DFT results

| crystal | space group | system | functional | remark | result |
|---|---|---|---|---|---|
| ScHfRhIr | F-43m, no. 216 | - | r2SCAN meta-GGA | - | bulk elastic modulus 185 GPa |
| LaMnSi2 | Cmcm | - | r2SCAN meta-GGA | - | 5d-projected electron count per La site in the occupied bands 2.3; occupied La 5d band center relative to the Fermi level -2.80 eV; 4f-projected electron count per La site in the occupied bands 0.2; occupied La 4f band center relative to the Fermi level -1.75 eV; 3d-projected electron count per Mn site in the occupied bands 5.6; occupied Mn 3d band center relative to the Fermi level -3.13 eV |
| TiTaMnCo | F-43m | - | r2SCAN meta-GGA | - | reflectivity at 450 nm 57 %; reflectivity at 550 nm 54 %; reflectivity at 633 nm 54 %; reflectivity at 650 nm 54 % |
| Ba8PtAs2 | C2/m, no. 12 | - | r2SCAN meta-GGA | - | Bader volume averaged over Ba sites 48.3 Å3; Bader volume averaged over Pt sites 49.1 Å3; Bader volume averaged over As sites 49.7 Å3 |
| manganese(II) tetrafluoroborate | Pnma, no. 62 | - | r²SCAN+U shifted to the HSE06 gap | - | direct optical absorption onset E_onset at 1 μm⁻¹ 8.56 eV; calculated absorption edge offset above E_g 0.72 eV; direct optical absorption onset E_onset at 10 μm⁻¹ 9.79 eV; absorption coefficient at 589 nm from direct transitions 0.00 per μm; photovoltaic efficiency limit of a 0.5 μm film from direct optical transitions 0.0 % |
| GaSnMoO6 | P4_2nm, no. 102 | - | r²SCAN+U shifted to the HSE06 gap | - | long-wavelength index of refraction 2.30; high-frequency dielectric constant 5.30; index of refraction at 589 nm 2.44; optical anisotropy Δn in the long-wavelength limit 0.119; birefringence value (Δn) at λ = 589 nm 0.137; direct optical absorption onset E_onset at 1 μm⁻¹ 3.20 eV |
| Ba2Ag7Zn | P-4m2, no. 115 | - | r2SCAN meta-GGA | - | absolute value of the nuclear quadrupole coupling constant of zinc 9.17 MHz; highest zero-field quadrupole resonance frequency of the Zn nuclei 2.75 MHz |
| iron tetrafluoride | P2_12_12_1, no. 19 | - | r²SCAN+U | - | C11 35.4 GPa; C12 27.7 GPa; C13 15.9 GPa; C22 54.7 GPa; C23 23.7 GPa; C33 56.6 GPa |
| Mo2FeNi | P4/mmm | - | r2SCAN meta-GGA | - | Re ε_r at 633 nm wavelength -3.0; imaginary part of the dielectric function at 633 nm 30 |
| La2CCl | R-3m | - | r2SCAN meta-GGA | - | chlorine electric field gradient (V_zz) 1.65 ×10²¹ V/m²; Cl quadrupolar asymmetry parameter η_Q 0.00; absolute value of the nuclear quadrupole coupling constant of chlorine 3.27 MHz; highest zero-field quadrupole resonance frequency of the Cl nuclei 1.63 MHz |
| C10H16CdN6NiO2 | C2/c | - | r²SCAN+rVV10 | - | average volume per atom 10.3 Å³/atom |
| Am2O(PO4)2 | Cmce | - | r2SCAN meta-GGA | - | 6d-projected electron count per Am site in the occupied bands 1.3; americium 6d band centre (filled states only, valence band top at zero) -3.75 eV; 5f-projected electron count per Am site in the occupied bands 5.8; americium 5f band centre (filled states only, valence band top at zero) -1.15 eV; 3p-projected electron count per P site in the occupied bands 1.0; phosphorus 3p band centre (filled states only, valence band top at zero) -5.48 eV |
| Ta12V | R-3m, no. 166 | - | r2SCAN meta-GGA | - | CIELAB lightness 82; CIELAB a* 0.00; color parameter b* 3; CIELAB chroma C* 3 |
| orthoferrite SmFeO3 | - | - | r²SCAN+U | - | electron mass parallel to the a-axis 2.3 m₀; effective mass of electrons along the crystallographic c axis 6.5 m₀; b-axis electron effective mass 7.0 m₀ |
| YbInI4 | P2/m, no. 10 | - | HSE06 hybrid DFT | - | largest magnitude of the magnetisation integrated over one In-centred atomic sphere 0.24 μ_B; largest magnitude of the magnetisation integrated over one I-centred atomic sphere 0.11 μ_B |
| Mg2NiIr | P4/mmm, no. 123 | 193Ir Mössbauer spectrum | r2SCAN meta-GGA | - | Ir Mössbauer isomer shift with respect to iridium metal -0.07 mm/s |
| Rb2GdTmO4 | P-3m1, no. 164 | - | r2SCAN meta-GGA | 4f levels left out | energy above hull (E_hull) 7 meV/atom; mass per unit volume 6.86 g cm⁻³; net magnetic moment excluding Tm 4f moments 0.00 μB per formula unit |
| Sc4Pt2CuZn | R-3m | - | r2SCAN meta-GGA | - | bulk elastic modulus 120 GPa |
| La3CmO7 | Cmcm, no. 63 | - | r2SCAN meta-GGA | - | Cm–O nearest-neighbor distance 2.11 Å; nearest-neighbour bond length d(La–O) 2.36 Å |
| MgAu2Ge | P2_1/m, no. 11 | - | r2SCAN meta-GGA | - | 5d-projected electron count per Au site in the occupied bands 9.7; occupied Au 5d band center relative to the Fermi level -5.19 eV; 4s-projected electron count per Ge site in the occupied bands 1.8; occupied Ge 4s band center relative to the Fermi level -8.59 eV; 4p-projected electron count per Ge site in the occupied bands 3.2; occupied Ge 4p band center relative to the Fermi level -3.82 eV |
| SnBi2Se | P2_1/m, no. 11 | - | r²SCAN+rVV10 | - | average partial charge on tin by Bader partitioning 0.84 e; average partial charge on bismuth by Bader partitioning 0.03 e; average partial charge on selenium by Bader partitioning -0.89 e |
| C20H5F5 | P-1, no. 2 | - | r²SCAN+rVV10 | - | splitting of the top two valence bands 0.06 eV |
| Y3PbC | Pm-3m | - | r2SCAN meta-GGA | - | yttrium electric field gradient (V_zz) -24.5 ×10²¹ V/m²; Y quadrupolar asymmetry parameter η_Q 0.00; lead electric field gradient (V_zz) 0.00 ×10²¹ V/m²; carbon electric field gradient (V_zz) 0.00 ×10²¹ V/m² |
| K2FeO3 | C2/c, no. 15 | - | r²SCAN+U | - | potassium electric field gradient (V_zz) 2.39 ×10²¹ V/m²; K quadrupolar asymmetry parameter η_Q 0.63; absolute value of the nuclear quadrupole coupling constant of potassium 3.48 MHz; highest zero-field quadrupole resonance frequency of the K nuclei 1.85 MHz; iron electric field gradient (V_zz) -4.66 ×10²¹ V/m²; Fe quadrupolar asymmetry parameter η_Q 0.74 |
| Cu5Mn2(PO4)4(OH)2 | P-1, no. 2 | - | r²SCAN+U | - | formation energy per atom -1.84 eV atom⁻¹ |
| RhV4S8 | P-1, no. 2 | - | r2SCAN meta-GGA | - | shear modulus μ 48.8 GPa; Young's modulus 120 GPa; Poisson ratio 0.23; mass per unit volume 4.22 g cm⁻³; bulk modulus B 73.1 GPa; universal anisotropy index (5G_V/G_R + K_V/K_R − 6) 0.22 |
| ScInVCl6 | P-31c, no. 163 | - | r²SCAN+U+rVV10 | - | separation of the two highest valence bands in the VBM spin channel 0.00 eV |
| Sr3Mg7Zn4 | C2/m, no. 12 | - | r2SCAN meta-GGA | - | nearest-neighbour bond length d(Mg–Zn) 2.80 Å; nearest-neighbour bond length d(Sr–Zn) 3.34 Å |
| LiBa4Mo2N7 | P2/c, no. 13 | - | r²SCAN shifted to the HSE06 gap | - | direct optical absorption onset E_onset at 1 μm⁻¹ 3.11 eV; calculated absorption edge offset above E_g 0.27 eV; direct optical absorption onset E_onset at 10 μm⁻¹ 3.34 eV; absorption coefficient at 589 nm from direct transitions 0.00 per μm; photovoltaic efficiency limit of a 0.5 μm film from direct optical transitions 3.5 % |
| stannite Cu2CdSiTe4 | - | - | r²SCAN+rVV10 shifted to the HSE06 gap | - | long-wavelength index of refraction 3.12; high-frequency dielectric constant 9.72; index of refraction at 589 nm 3.79; optical anisotropy Δn in the long-wavelength limit 0.098; birefringence value (Δn) at λ = 589 nm 0.194; direct optical absorption onset E_onset at 1 μm⁻¹ 1.37 eV |
| BaSF6 | C2 | - | r2SCAN meta-GGA | - | hole mass along an axis tilted 7° from [101] 3.6 m₀; hole mass along an axis tilted 17° from [10−1] 5.9 m₀; hole effective mass along b 9.8 m₀ |
| Ca2TaVO6 | P-1 | - | r²SCAN+U | - | ratio of bulk to shear moduli (K/G) 1.77; longitudinal wave velocity 7.30 km/s; transverse elastic wave velocity v_t 4.14 km/s; mean acoustic wave velocity 4.61 km/s; θ_D 604 K; amorphous limit of the lattice thermal conductivity 1.7 W m-1 K-1 |